Simulation summary

* OH-terminated amorphous SiO$_2$ (4.1 OH nm⁻²), tricarbonyl(2,3-dimethylbutadiene)ruthenium adsorbed on a full inhibitor layer of bis(dimethylamino)dimethylsilane (bound by SiMe2(NMe2)2 + H* → SiC4H12N* + C2H7N; 2.1 per nm²), lateral cell area 1.45 nm², under 10 Pa of gas: transition-state theory on ωB97M-V//r²SCAN+rVV10 (remark: not checked against measurements; one patch of a glass that a learned potential made; the slab has a lower form; with estimated vibrations) log10 of the equilibrium fractional coverage by the intact molecule, ignoring reactions (250 °C) -7.6
* amorphous Si$_3$N$_4$, surface groups: 4.3 NH$_2$/nm² + 4.3 NH/nm², tricarbonyl(2,3-dimethylbutadiene)ruthenium adsorbed on a full inhibitor layer of acetylacetone (enol) (bound by Hacac + NH2* → C5H7O2* + NH3; 3.4 per nm²), less one molecule per cell,, lateral cell area 1.16 nm², under 10 Pa of gas: transition-state theory on rev-vdW-DF2//r²SCAN+rVV10 (remark: not checked against measurements; one patch of a glass that a learned potential made; the slab has a lower form; with estimated vibrations) log10 of the equilibrium fractional coverage by the intact molecule, ignoring reactions (250 °C) -8.5
* bare ruthenium(0001), (cyclopentadienyl)trimethoxohafnium adsorbed, lateral cell area 1.01 nm², under 10 Pa of gas: transition-state theory on rev-vdW-DF2//r²SCAN+rVV10 (remark: this method missed its lab check on desorption) log10 of the equilibrium fractional coverage by the intact molecule, ignoring reactions (250 °C) 0.0
* bare W(110), Mo(CO)6 adsorbed on a full inhibitor layer of ethanol (bound by EtOH → C2H5O* + ½ H2; 6.7 per nm²), less one molecule per cell,, 1.48 nm² cell, gas at 10 Pa: transition-state theory on r²SCAN+rVV10 (remark: not checked against measurements; the reference layer relaxed to a lower form; with estimated vibrations) log10 of the equilibrium fractional coverage by the intact molecule, ignoring reactions (250 °C) -9.5